Computed values

According to r2SCAN+SOC, a neutral lanthanum-site vacancy (VLa) (next to 18 Pt) in NiPt4La in P-31m, no. 162 (36-atom cell) has a mean density of states in a window of roughly ±0.4 eV centred on E_F of 0.756 states/eV per atom.